Compound, Case, Theory, Remark, Result
first transition state in the aqueous cleavage of the Si-O bond of Si(CH2CH2CF3)(CH3)2-OSiH3 (a cluster model of a silylated oxide or low-k film) by HF, "3 further explicit waters, etchant at 1 mol/L, associative path; at this point: Si-F forms and 2 H transfers", ωB97M-V/SMD//B3LYP-D4, -, Si-O Wiberg bond order (bond to the leaving group) 0.49; intrinsic atomic orbital charge on the central Si 1.53 e; intrinsic atomic orbital charge on the leaving O -1.02 e; Si-F Wiberg bond order (forming bond) 0.29
"Pca2₁ Hf0.75Zr0.25O2 with 6.25% Ca on cation sites, compensated by vacancies on 3.12% of O sites", "zero pressure, one Hf23Zr7Ca2O62 SQS", DFT-LDA, -, mean static permittivity (at fixed strain) 21.7; static permittivity along the long axis a (at fixed strain) 19.3; static permittivity along b (at fixed strain) 22.6; static permittivity along the polar axis c (at fixed strain) 23.1
low-density a-InGaZnO4 (ρ = 4.75 g/cm³), "O atom (of a hydroxyl; neighbours In at 2.20 Å (which has 4 O), In at 2.25 Å (5 O), In at 2.34 Å (6 O); H at 0.972 Å; 0.97 Å from the defect) at interstitial H (charge +1; as a hydroxyl; nearest metals In at 2.5 Å, In at 2.6 Å, In at 2.7 Å, Zn at 2.9 Å and Ga at 3.2 Å), broadened by 1 eV, energy scale aligned to the experimental peak of ZnO", r2SCAN with half a core hole, such values missed their lab check; a learned potential made the glass, onset of the O K-edge absorption (where the cross-section reaches 0.25 Mb) 533.33 eV; centroid of the O K-edge absorption (over 528 to 548 eV) 539.76 eV; peak energy of the O K-edge absorption (1st of 2 peaks) 535.8 eV; peak energy of the O K-edge absorption (2nd of 2 peaks) 538.4 eV
a shorted capacitor of polar (Pca21) HfO2 (001) between Ti-ended TiN(111) electrodes, "8 cation planes thick, rock-salt TiN strained to fit the film, abrupt single-domain model, polarization counted from cubic fluorite, with 1/2 O removed and 1/2 F added for each outermost cation at its top interface", PBEsol on r2SCAN+rVV10 geometries, "not checked against measurements; such voltages were far off in lab checks, mostly with the wrong sign", "built-in voltage (top electron barrier minus bottom, at zero displacement field) -0.01 V"